Computed values

When a Ga-site vacancy (VGa) in indium gallium nitride (InGa3N4) in P-43m is calculated with r2SCAN with HSE06 band edges (remark: further charges may be stable), the transition level (+3/+1) above Ev is 0.66 eV, the transition level (+3/+1) below Ec is 1.49 eV, the acceptor level (0/-1) above Ev is 1.40 eV, the acceptor level (0/-1) below Ec is 0.74 eV, the double acceptor level (-1/-2) above Ev is 1.85 eV and the double acceptor level (-1/-2) below Ec is 0.30 eV. When Te on Cd's site in CdBeTe2 in I-42d is calculated with HSE06, the double donor level (+2/+1) above Ev is 0.09 eV, the double donor level (+2/+1) below Ec is 2.65 eV, the donor level (+1/0) above Ev is 0.49 eV, the donor level (+1/0) below Ec is 2.24 eV, the acceptor level (0/-1) above Ev is 1.61 eV and the acceptor level (0/-1) below Ec is 1.12 eV.